First-principles data

Crystal, System, Functional, Remark, Result
elementary step SiH₂I₂* → SiHI₂* + H* on NbSi₂(10-12) (Si termination) with N(CH₃)₂ pre-adsorbed at 3.9 per nm², 1.53 nm² cell, RPBE//rev-vdW-DF2, "the surface itself rearranges; a bond is so stretched that an adsorbate may be little more than its pieces; the layer rearranges into a higher form than its reference, and a lower one may exist; an adsorbed state may be short-lived; only an estimate, as no saddle converged", reverse barrier referenced to the products adsorbed separately 1.32 eV
reaction Si3H8* → SiH3SiH2* + SiH3* on Si-terminated PtSi(011) (axes b < a < c) precovered with 4.4 PF3 per nm², 1.58 nm² cell, rev-vdW-DF2, "this method missed its lab check on clean surfaces' barriers; the surface itself rearranges; the layer rearranges into a higher form than its reference, and a lower one may exist; an adsorbed state may be short-lived; the layer rearranges into a lower form than its reference; the layer has a lower arrangement that the search missed; the search may have missed a lower arrangement of the layer; only an estimate, as no saddle converged", reverse barrier referenced to the products adsorbed separately 0.76 eV
the reaction HCN* → CN* + H* on Al/Ir-terminated IrAl(110) precovered with 15.6 Al per nm², 1.02 nm² cell, r²SCAN+rVV10//rev-vdW-DF2, the same calculation in rev-vdW-DF2 missed its lab check on clean surfaces' barriers; the surface itself rearranges, reverse barrier referenced to the products adsorbed separately 0.66 eV
HCOOH(ads) → CHOH(ads) + O(ads) on Ru(10-15) at an O precoverage of 8.9 nm⁻², 1.35 nm² cell, optB88-vdW//rev-vdW-DF2, "the same calculation in rev-vdW-DF2 missed its lab check on clean surfaces' barriers; the layer rearranges into a higher form than its reference, and a lower one may exist; the barrier may be too high, as the path starts above the reactants' lowest state; the search may have missed a lower arrangement of the layer", reverse barrier referenced to the products adsorbed separately 0.67 eV
"reaction H₂* → 2 H* on O-precovered (12.1 nm⁻²), Si-terminated tetragonal WSi₂(112)", 1.24 nm² cell, rev-vdW-DF2, "this method missed its lab check on clean surfaces' barriers; the surface itself rearranges; the layer rearranges into a higher form than its reference, and a lower one may exist; the barrier may be too high, as the path starts above the reactants' lowest state; may include a further rebuilding of the surface; the products may have a lower form, or attract", reverse barrier referenced to the products adsorbed separately 0.95 eV
Si₃H₈* scission to SiH₃SiHSiH₃* + H* over Ni-terminated δ-phase Ni₂Si (100) (lattice axes b < a < c) carrying 2.9 preadsorbed PF₃ per nm², 1.05 nm² cell, optB88-vdW//rev-vdW-DF2, "the same calculation in rev-vdW-DF2 missed its lab check on clean surfaces' barriers; the layer rearranges into a higher form than its reference, and a lower one may exist; an adsorbate has partly split", reverse barrier referenced to the products adsorbed separately 0.28 eV
the reaction Ru(cyclo[CCHCHCHCH])* → Ru* + cyclo[CCHCHCHCH]* on Ru/Si-terminated CsCl-type RuSi(110) precovered with 14.4 Si per nm², 0.97 nm² cell, RPBE//rev-vdW-DF2, "the surface itself rearranges; the layer rearranges into a higher form than its reference, and a lower one may exist; only an estimate, as no saddle converged", reverse barrier referenced to the products adsorbed separately 1.65 eV
elementary step SiH₄* → SiH₃* + H* on the Si termination of tetragonal MoSi₂(112) at 6.5 nm⁻² I precoverage, 1.24 nm² cell, r²SCAN+rVV10//rev-vdW-DF2, the same calculation in rev-vdW-DF2 missed its lab check on clean surfaces' barriers; the surface itself rearranges; the layer rearranges into a lower form than its reference; the layer has a lower arrangement that the search missed, reverse barrier referenced to the products adsorbed separately 1.06 eV
"SiH₂SiH₂* → 2 SiH₂* on O-precovered, Si-terminated Mo₃Si(110) (5.9 O nm⁻²)", 1.35 nm² cell, r²SCAN+rVV10//rev-vdW-DF2, "the same calculation in rev-vdW-DF2 missed its lab check on clean surfaces' barriers; the layer rearranges into a higher form than its reference, and a lower one may exist; the saddle has no imaginary mode on a rigid slab", reverse barrier referenced to the products adsorbed separately 0.68 eV
elementary step Al(CH₃)₃* → Al(CH₃)₂* + CH₃* over the Al termination of Al₃Ta(110) in the presence of preadsorbed iodine (5.7 atoms/nm²), 1.4 nm² cell, rev-vdW-DF2, "this method missed its lab check on clean surfaces' barriers; an adsorbed state may be short-lived; the layer rearranges into a higher form than its reference, and a lower one may exist; only an estimate, as no saddle converged", reverse barrier referenced to the products adsorbed separately 0.60 eV
dissociation of adsorbed Si₃H₈ into adsorbed SiH₃SiH₂ and SiH₃ on the Ni/Si-terminated NiSi(111) surface bearing 2.6 PF₃ per nm², 1.16 nm² cell, RPBE//rev-vdW-DF2, "the layer rearranges into a higher form than its reference, and a lower one may exist; a lower path, on which other bonds change too, may exist", "reverse barrier referenced to the products adsorbed separately 2.58 eV; transition-state energy relative to the gas-phase reactant 2.24 eV; transition-state energy relative to that on the clean surface, both referenced to the gas phase 1.09 eV"
SiH₄* → SiH₃* + H* step on a CoSi(100) slab with Co/Si termination and 0.6 iPr-dad per nm² already adsorbed, "1.56 nm² cell, iPr-dad: 1,4-diisopropyl-1,4-diazabutadiene", r²SCAN+rVV10//rev-vdW-DF2, the same calculation in rev-vdW-DF2 missed its lab check on clean surfaces' barriers; the energy of spin polarization is rev-vdW-DF2's; the saddle has no imaginary mode on a rigid slab; the saddle is mainly another motion than the bond's breaking; the slab's lower magnetic state isn't used, reverse barrier referenced to the products adsorbed separately 0.80 eV
"AlH(CH₃)₂* → AlH(CH₃)* + CH₃* on the (110) face of NiAl, Al/Ni-terminated, with 2.4 Cp nm⁻² preadsorbed", 1.64 nm² cell, optB88-vdW//rev-vdW-DF2, the same calculation in rev-vdW-DF2 missed its lab check on clean surfaces' barriers; the search may have missed a lower arrangement of the layer, reverse barrier referenced to the products adsorbed separately 0.24 eV
the reaction CO* → C* + O* on Mo(110) precovered with 10.7 F per nm², 1.12 nm² cell, optB88-vdW//rev-vdW-DF2, the same calculation in rev-vdW-DF2 missed its lab check on clean surfaces' barriers; the layer has a lower arrangement that the search missed, "reverse barrier referenced to the products adsorbed separately 2.93 eV; transition-state energy relative to that on the clean surface, both referenced to the gas phase 0.84 eV"
reaction Ta(Cp)* → Ta* + (Cp)* on Si-terminated TaSi2(10-12) precovered with 15.7 Si per nm², 1.53 nm² cell, RPBE//rev-vdW-DF2, the surface itself rearranges; the layer rearranges into a lower form than its reference; an adsorbed state may be short-lived; the layer has a lower arrangement that the search missed; the layer is metastable; DFT didn't follow the whole path, reverse barrier referenced to the products adsorbed separately 1.97 eV
step O₃* → O₂* + O* on hfac-precovered Rh(211) (1.7 hfac/nm²), "1.78 nm² cell, hfac: hexafluoroacetylacetonate", r²SCAN+rVV10//rev-vdW-DF2, the same calculation in rev-vdW-DF2 missed its lab check on clean surfaces' barriers; the layer has a lower arrangement that the search missed; the search may have missed a lower arrangement of the layer; the slab's lower magnetic state isn't used, reverse barrier referenced to the products adsorbed separately 2.84 eV; transition-state energy relative to the gas-phase reactant -3.24 eV